{"compound": "AlBNP", "space_group": "P3m1", "method": "DFT (PBEsol)", "Debye temperature from elastic constants [K]": 905.5}
{"compound": "AlB2-type TaB2", "method": "DFT (PBEsol)", "Debye temperature from elastic constants [K]": 658.0, "measured": "Debye temperature = 545 K"}
{"compound": "ordered Ge0.75Si0.25", "space_group": "P3m1", "system": "-4.5% isotropic strain within the (0001) plane", "method": "DFT (PBEsol)", "Debye temperature from elastic constants [K]": 383.5}
{"compound": "LiGa2", "space_group": "Fm-3m", "method": "r2SCAN meta-GGA", "Debye temperature from elastic constants [K]": 157.3}